{"compound": "gaseous BCl(NMe2)", "system": "name: chloro(dimethylamido)boron", "method": "ωB97M-V//ωB97X-D3(BJ)", "B 2p share of the extra electron's orbital in the relaxed anion [%]": 40, "B 2s share of the extra electron's orbital in the relaxed anion [%]": 37, "Cl 3p share of the extra electron's orbital in the relaxed anion [%]": 9, "share of the extra electron's orbital in the relaxed anion that lies outside the free atoms' occupied shells [%]": 8, "root-mean-square radius of the extra electron's orbital in the relaxed anion [Å]": 1.8}
{"compound": "gaseous BMe(OiPr)", "system": "name: isopropoxo(methyl)boron", "method": "ωB97M-V//ωB97X-D3(BJ)", "B 2p share of the extra electron's orbital in the relaxed anion [%]": 42, "B 2s share of the extra electron's orbital in the relaxed anion [%]": 26, "H 1s share of the extra electron's orbital in the relaxed anion [%]": 7, "share of the extra electron's orbital in the relaxed anion that lies outside the free atoms' occupied shells [%]": 15, "root-mean-square radius of the extra electron's orbital in the relaxed anion [Å]": 2.0}
{"compound": "gaseous BHFCl", "system": "name: chlorofluoroborane", "method": "ωB97M-V//ωB97X-D3(BJ)", "remark": "the ion is at best metastable", "B 2p share of the extra electron's orbital in the relaxed anion [%]": 57, "B 2s share of the extra electron's orbital in the relaxed anion [%]": 13, "Cl 3p share of the extra electron's orbital in the relaxed anion [%]": 9, "F 2p share of the extra electron's orbital in the relaxed anion [%]": 7, "share of the extra electron's orbital in the relaxed anion that lies outside the free atoms' occupied shells [%]": 12, "root-mean-square radius of the extra electron's orbital in the relaxed anion [Å]": 1.9}
{"compound": "gaseous BHCl", "system": "name: chlorohydridoboron", "method": "ωB97M-V//ωB97X-D3(BJ)", "B 2p share of the extra electron's orbital in the relaxed anion [%]": 49, "B 2s share of the extra electron's orbital in the relaxed anion [%]": 30, "Cl 3p share of the extra electron's orbital in the relaxed anion [%]": 9, "share of the extra electron's orbital in the relaxed anion that lies outside the free atoms' occupied shells [%]": 8, "root-mean-square radius of the extra electron's orbital in the relaxed anion [Å]": 1.7}
{"compound": "gaseous BCl2(NEt2)", "system": "name: dichloro(diethylamino)borane", "method": "ωB97M-V//ωB97X-D3(BJ)", "remark": "the ion is at best metastable", "B 2p share of the extra electron's orbital in the relaxed anion [%]": 38, "B 2s share of the extra electron's orbital in the relaxed anion [%]": 17, "Cl 3p share of the extra electron's orbital in the relaxed anion [%]": 14, "N 2p share of the extra electron's orbital in the relaxed anion [%]": 11, "share of the extra electron's orbital in the relaxed anion that lies outside the free atoms' occupied shells [%]": 14, "root-mean-square radius of the extra electron's orbital in the relaxed anion [Å]": 2.2}